Calculated properties

Q: What does rev-vdW-DF2+U give for cubic Ti3Sn in #221?
A: The density of electronic states g(E) within roughly 0.4 eV on either side of the Fermi level is 1.484 states/eV per atom.

Q: What does WC give for Ni substituting for Co (site 1 of 3) in Co6Pd in R-3m (16.7% Ni)?
A: The density of electronic states g(E) within roughly 0.4 eV on either side of the Fermi level is 1.139 states/eV per atom, the spin polarization near the Fermi level is -68.54 %, the total spin moment ms of the cell is 9.435 Bohr magnetons and the maximum site-projected spin moment is 1.768 Bohr magnetons.

Q: What does HSE06 give for the neutral indium vacancy in hexagonal In2Se in #194 (supercell size: 24 atoms)?
A: The density of electronic states g(E) within roughly 0.4 eV on either side of the Fermi level is 0.174 states/eV per atom.

Q: What does HSEsol give for an arsenic-for-bismuth substitution in tetragonal InBi in #129 (1 out of 16)?
A: The density of electronic states g(E) within roughly 0.4 eV on either side of the Fermi level is 0.239 states/eV per atom.

Q: What does WC give for a bismuth-for-scandium substitution in CrB-type ScSi (7.14% Bi doping)?
A: The density of electronic states g(E) within roughly 0.4 eV on either side of the Fermi level is 0.531 states/eV per atom.

Task: estimate the r2SCAN result for a neutral W vacancy in WCrB in Immm (30-atom cell).
Answer: density of electronic states g(E) within roughly 0.4 eV on either side of the Fermi level 0.500 states/eV per atom

Q: What does PBEsol give for Fe substituting for Ge in AgGeSiP3 in Cm (25% Fe)?
A: The density of electronic states g(E) within roughly 0.4 eV on either side of the Fermi level is 0.253 states/eV per atom and the spin polarization near the Fermi level is 2.17 %.

Q: What does PBEsol give for Se substituting for O (next to 2 Cu) in Sr2CuO3 in Immm (1 in 15)?
A: The density of electronic states g(E) within roughly 0.4 eV on either side of the Fermi level is 0.134 states/eV per atom.

Q: What does r2SCAN give for orthorhombic FeIrB in #43?
A: The density of electronic states g(E) within roughly 0.4 eV on either side of the Fermi level is 0.472 states/eV per atom, the spin polarization near the Fermi level is -54.03 % and the maximum site-projected spin moment is 2.971 Bohr magnetons.

Q: What does r2SCAN give for tetragonal TiAu2 in #139?
A: The density of electronic states g(E) within roughly 0.4 eV on either side of the Fermi level is 0.498 states/eV per atom, the spin polarization near the Fermi level is 42.45 % and the maximum site-projected spin moment is 0.414 Bohr magnetons.

Task: estimate the HSE06 result for a gallium-for-boron substitution in tetragonal Ta3B2 in #127 (25% Ga doping) (remark: doubtful: the average over energy may be far from the value at the Fermi level itself, and can even change the other way).
Answer: density of electronic states g(E) within roughly 0.4 eV on either side of the Fermi level 0.263 states/eV per atom

Q: What does PBEsol give for a neutral N vacancy (4-fold site) in PdNi3N in Cm (30-atom cell) (remark: doubtful: the average over energy may be far from the value at the Fermi level itself, and can even change the other way)?
A: The density of electronic states g(E) within roughly 0.4 eV on either side of the Fermi level is 1.315 states/eV per atom.